DFT results

SiH/indium monoselenide bilayer by r2SCAN+rVV10 with HSE06 band edges => electron barrier from the lower sheet into the upper 1.44 eV
PbTiO3/NaTa0.5Sb0.5O3 on SrTiO3(001) by a dielectric-dependent hybrid+SOC => hole barrier from the first layer into the second 1.76 eV, theoretical first layer's gap 2.41 eV, theoretical second layer's gap 5.29 eV
In0.625Ga0.375Sb/In0.25Al0.75Sb interface (substrate: In0.25Al0.75Sb(001)) by HSE06+SOC => electron barrier from the first layer into the second 0.835 eV, hole barrier from the first layer into the second 0.406 eV, theoretical first layer's gap 0.177 eV, theoretical second layer's gap 1.42 eV
gallium antimonide (100) grown on lithium iodide (100) by r2SCAN+rVV10 => work of separation 0.416 J/m², shortest distance across 2.99 Å, interface dipole 0.392 eV
Hg0.625Zn0.375S/ZnS0.3125Se0.6875 on ZnS0.5625Se0.4375(001) by HSE06+SOC => electron barrier from the first layer into the second 1.46 eV, hole barrier from the first layer into the second -0.0527 eV, theoretical first layer's gap 1.16 eV, theoretical second layer's gap 2.56 eV
cubic zinc sulfide (110) grown on gadolinium scandate (100) by r2SCAN+rVV10 => work of separation 1.28 J/m², shortest distance across 1.97 Å, interface dipole 1.32 eV
In0.25Ga0.75As0.75Sb0.25/Al0.5625Ga0.4375As0.25Sb0.75 interface (substrate: Al0.5625Ga0.4375As0.25Sb0.75(001)) by HSE06+SOC => electron barrier from the first layer into the second 0.968 eV, hole barrier from the first layer into the second 0.114 eV, theoretical first layer's gap 0.256 eV, theoretical second layer's gap 1.34 eV
YO (R-3m) by r²SCAN => shear modulus 52 GPa, Young's modulus 136 GPa